{"formula": "amorphous Si26.6Y4.6Sr4.3O64.5", "xc": "r²SCAN", "remark": "a learned potential made the glass", "low-frequency dielectric constant": 6.58}